{"formula": "F5NaORb2Zr", "sg": "No. 107", "xc": "PBEsol", "electron band mass [m₀]": 0.96}
{"formula": "ordered In0.5Ga0.5YN2", "sg": "No. 160", "xc": "r2SCAN+D3(BJ)", "remark": "doubtful", "relative permittivity εr (electronic contribution, averaged over directions)": 6.849, "long-wavelength refractive index n∞ averaged over polarisation directions": 2.617}
{"formula": "lithium hafnium chloride", "sg": "No. 162", "xc": "rVV10", "remark": "without LO-TO splitting", "ω_max(Γ) [cm^-1]": 317}
{"formula": "K2TeBr4I2", "sg": "I4/m", "case": "on the lattice of Rb2TeBr4I2", "xc": "SCAN", "calculated bandgap [eV]": 2.0}
{"formula": "AuBa2P2Pd", "sg": "No. 187", "xc": "HSE06", "calculated bandgap [eV]": 0.0}
{"formula": "ordered HgS0.4Se0.4Te0.2", "sg": "No. 119", "xc": "PET-OMat-S (machine-learned potential)", "minimum optical phonon frequency ω_min at the Γ point (imaginary modes negative) [cm^-1]": 15.75}
{"formula": "Ta2W2MoN5", "sg": "P3m1", "case": "+0.8% uniaxial strain along [0001]", "xc": "PBEsol", "lattice parameter a [Å]": 2.875, "lattice parameter c [Å]": 14.38, "crystallographic density Dx [g/cc]": 14.44, "average nearest-neighbor distance [Å]": 2.181, "distance from nitrogen to the closest atom in its first coordination shell [Å]": 2.152, "maximum first-shell bond length around nitrogen [Å]": 2.229}
{"formula": "CaF2", "sg": "Fm-3m", "case": "+0.75% uniaxial strain along [110]", "xc": "r2SCAN", "minimum optical phonon frequency ω_min at the Γ point (imaginary modes negative) [cm^-1]": 254.8, "average κL at 300 K [W m-1 K-1]": 10.50, "isotropic average of the lattice thermal conductivity tensor at 300 K in the absence of isotopic disorder [W m-1 K-1]": 10.56, "measured": "unstrained CaF2 (fluorite, Fm-3m): thermal conductivity = 9.7 W/(m K) (300 K)"}
{"formula": "ordered Cd0.5Hg0.25Zn0.25Se0.75S0.25", "sg": "No. 25", "case": "biaxially strained by +2.4% in the (001) plane", "xc": "PET-MAD-S 1.6 (machine-learned potential)", "remark": "without LO-TO splitting", "ω_max(Γ) [cm^-1]": 262}
{"formula": "BaCdSe2", "sg": "No. 194", "xc": "SCAN", "mean atomic volume [Å^3/atom]": 29}
{"formula": "Cd4PbS3Te2", "sg": "R3m", "xc": "r2SCAN", "crystallographic density Dx [g/cc]": 5.377, "average nearest-neighbor distance [Å]": 2.665, "lattice parameter a [Å]": 4.404, "lattice parameter c [Å]": 55.61, "Pb-site bond length averaged over the 4 nearest neighbours [Å]": 2.850}
{"formula": "Lu2Mn3NiGa4", "sg": "C222", "xc": "HSE06", "remark": "not the ground state", "total magnetic moment per atom [Bohr magnetons per atom]": 1.2}